{"formula": "Ta4CoAl", "sg": "P4/mcc", "case": "(101) face, 7.8 Å thin film", "xc": "mBEEF", "density of states N(E) averaged over approximately EF ± 0.2 eV [states/eV per atom]": 0.989}
{"formula": "InCu3Au4Sn4", "sg": "C2/m", "case": "(100) face, 13.2 Å thin film", "xc": "r2SCAN", "density of states N(E) averaged over approximately EF ± 0.2 eV [states/eV per atom]": 0.346}
{"formula": "Hf4InSn", "sg": "P4/mcc", "case": "(101) surface, 4.3 Å film", "xc": "PBEsol", "density of states N(E) averaged over approximately EF ± 0.2 eV [states/eV per atom]": 1.359}
{"formula": "Hf3Fe2Cu", "sg": "P4/mmm", "case": "(110) face, 6.6 Å thin film", "xc": "r2SCAN+rVV10", "density of states N(E) averaged over approximately EF ± 0.2 eV [states/eV per atom]": 0.819}
{"formula": "Zr2Co2Sn", "sg": "Cmmm", "case": "(100) surface, 5.8 Å film", "xc": "PBEsol", "density of states N(E) averaged over approximately EF ± 0.2 eV [states/eV per atom]": 0.927}
{"formula": "Al (aluminum)", "case": "film, in (001) orientation,, thickness of about 12 Å, with substitution of the outermost Al by Nb", "xc": "PBEsol", "density of states N(E) averaged over approximately EF ± 0.2 eV [states/eV per atom]": 0.877}
{"formula": "Ti2TaMn3", "sg": "P4/mmm", "case": "(110) surface, 8.4 Å film", "xc": "N12", "density of states N(E) averaged over approximately EF ± 0.2 eV [states/eV per atom]": 1.193, "near-EF spin polarization [%]": -30.41, "maximum local spin moment [μB]": 2.293}
{"formula": "CoAuSn4", "case": "(10-10) film, about 8 Å thick ({211} on the underlying cubic axes), with Sb for the outermost Sn", "xc": "BEEF-vdW", "remark": "doubtful: a label or description may not fit the structure that was computed", "density of states N(E) averaged over approximately EF ± 0.2 eV [states/eV per atom]": 0.560}
{"formula": "Sc3Rh4Zn", "sg": "R-3m", "case": "(10-10) face, 3.8 Å thin film", "xc": "HISS", "density of states N(E) averaged over approximately EF ± 0.2 eV [states/eV per atom]": 0.356}
{"formula": "NbRuRhAl", "sg": "P4mm", "case": "(110) face, 8.5 Å thin film", "xc": "PBEsol", "density of states N(E) averaged over approximately EF ± 0.2 eV [states/eV per atom]": 0.609}
{"formula": "Fe2Co3", "case": "film, in (0001) orientation,, ≈8-Å-thick layer, film plane {111} in the underlying cubic frame, outermost Co exchanged for Ni", "xc": "HSE06", "remark": "doubtful: the cells may be in different spin or electronic states, so their differences needn't come from the stated change", "density of states N(E) averaged over approximately EF ± 0.2 eV [states/eV per atom]": 0.168, "near-EF spin polarization [%]": 12.53}
{"formula": "Ag2CuSnSe4", "sg": "I-42m", "case": "(100) surface, 8.5 Å film", "xc": "PBEsol", "density of states N(E) averaged over approximately EF ± 0.2 eV [states/eV per atom]": 0.479}
{"formula": "YFeGe2", "sg": "R-3m", "case": "(11-20) face, 8.0 Å thin film", "xc": "r2SCAN", "remark": "not the ground state", "density of states N(E) averaged over approximately EF ± 0.2 eV [states/eV per atom]": 0.438, "near-EF spin polarization [%]": -35.80, "maximum local spin moment [μB]": 2.824}
{"formula": "Ir4Zn5", "case": "film, in (110) orientation,, ~11 Å slab cut parallel to the {100} planes of the cubic parent structure", "xc": "HSE06", "density of states N(E) averaged over approximately EF ± 0.2 eV [states/eV per atom]": 0.523}
{"formula": "PtIn5", "sg": "I4/mcm", "case": "(110) surface, 10.5 Å film", "xc": "HSE06", "density of states N(E) averaged over approximately EF ± 0.2 eV [states/eV per atom]": 0.393}
{"formula": "La2AlSi", "sg": "Pmc2_1", "case": "(010) face, 18.2 Å thin film", "xc": "rev-vdW-DF2", "density of states N(E) averaged over approximately EF ± 0.2 eV [states/eV per atom]": 1.127}